First-principles data

optPBE-vdW predicts that S substituting for O (3-fold site) in a sheet of MnTeMoO6 (1 in 24) (remark: not the ground state) has a calculated width of the largest electronic gap close to E_F of 0.719 eV and a calculated gap between the highest occupied and lowest unoccupied levels of 0.719 eV. DD-r2SCANH predicts that the Vac_{N}^0 defect (site 2 of 3) in calcium lanthanum tantalum nitride Ca2LaTaN4 (space group Pmn2_1) (32-atom cell) (remark: doubtful) has a calculated width of the largest electronic gap close to E_F of 1.202 eV. r2SCAN0 predicts that Sr substituting for Ca (8-fold site) in Ca4IrO6 (space group R-3c) (1 in 16) has a calculated width of the largest electronic gap close to E_F of 2.478 eV, a calculated gap between the highest occupied and lowest unoccupied levels of 2.215 eV, a total magnetic moment per cell of 4 Bohr magnetons and a largest on-site spin moment of 0.603 Bohr magnetons. HSE06 gives Pb5CdS3Se3 (space group Pmm2) a calculated width of the largest electronic gap close to E_F of 0.677 eV and a calculated gap between the highest occupied and lowest unoccupied levels of 0.677 eV.